{"formula": "hydrogen interstitial near the interface between orthorhombic Hf0.5Zr0.5O2(100) and amorphous Al2O3", "case": "amorphous Al2O3 layer, 0.1 Å away from interface 1, bonded to 1 oxygen when the charge is +1 and to 2 aluminum when it is -1", "xc": "HISS", "remark": "one site in one model; a metastable level in HSE06; the H stays a proton, with its electrons on the stack's own atoms; the same calculation in HSE06 missed its lab check", "transition level above valence band of orthorhombic Hf0.5Zr0.5O2 (+1/0) [eV]": 5.85}